First-principles data

* Sb3Se4, neutral Se vacancy (6-fold site) in a sheet, 28-atom cell: hybrid DFT (HSE06) (remark: doubtful: the average over energy may be far from the value at the Fermi level itself, and can even change the other way) electronic density of states near the Fermi level (within about 0.4 eV) 0.118 states/eV per atom
* Mo2V2S5Te3 (P3m1), Bi at the Te position (site 1 of 3), 1 in 9: hybrid DFT (HSE06) electronic density of states near the Fermi level (within about 0.4 eV) 0.181 states/eV per atom, spin polarisation near the Fermi level 17.30 %, net spin magnetic moment per cell 6.482 μB, highest spin magnetic moment among all atomic sites 1.272 μB
* YGa2Sb (P4/mmm), neutral Y vacancy, 32-atom cell: DFT-LDA electronic density of states near the Fermi level (within about 0.4 eV) 0.455 states/eV per atom
* EuCd11 (I4_1/amd), neutral He interstitial defect, 24-atom cell: DFT (r2SCAN) electronic density of states near the Fermi level (within about 0.4 eV) 0.462 states/eV per atom, spin polarisation near the Fermi level 51.61 %, net spin magnetic moment per cell 14.12 μB, highest spin magnetic moment among all atomic sites 6.564 μB
* Ba2Ag4BiAs3 (P-4m2), neutral Ag antisite on the As site (4-fold site), 30-atom cell: DFT (PBEsol) electronic density of states near the Fermi level (within about 0.4 eV) 0.278 states/eV per atom
* Ta2WAl (P4/mmm), neutral Al vacancy, 32-atom cell: DFT-LDA electronic density of states near the Fermi level (within about 0.4 eV) 0.646 states/eV per atom
* NbO (Pm-3m): DFT-LDA electronic density of states near the Fermi level (within about 0.4 eV) 0.417 states/eV per atom
* Hf3S2Te4 (P3m1), As substituting for Te (site 1 of 4), 1 in 16: DFT-LDA electronic density of states near the Fermi level (within about 0.4 eV) 0.240 states/eV per atom
* BaPd4Bi2 (P4_2/mnm), neutral Bi vacancy, 28-atom cell: HISS electronic density of states near the Fermi level (within about 0.4 eV) 0.404 states/eV per atom
* CsNaHgF6 (P312): DFT-LDA electronic density of states near the Fermi level (within about 0.4 eV) 0.615 states/eV per atom
* MgV4O8 (Pm), neutral O vacancy (site 5 of 8), 26-atom cell: DFT (PBEsol) electronic density of states near the Fermi level (within about 0.4 eV) 0.546 states/eV per atom, spin polarisation near the Fermi level 71.31 %, net spin magnetic moment per cell 11.5 μB, highest spin magnetic moment among all atomic sites 1.460 μB
* Pt2Cu5Ge (Pbam), neutral Cu antisite on the Pt site, 32-atom cell: optB88-vdW electronic density of states near the Fermi level (within about 0.4 eV) 0.331 states/eV per atom